DFT results

crystal, symmetry, system, functional, remark, result
Na6AsPS8, Pm, -, LDA, -, median photon energy of the optical transitions 6.399 eV
ScInTe3, Cc, "Lu_{Sc} center, sublattice concentration 1/6", GGA-PBEsol, doubtful: it includes the strain energy of another functional's geometry, substitution energy -0.1 eV